{"formula": "film of rhombohedral Bi3Se4(0001) on cubic Cu3Au(110)", "xc": "r2SCAN+rVV10", "work of separation [J/m²]": 1.65, "shortest distance across [Å]": 2.42, "contact potential [eV]": 0.206}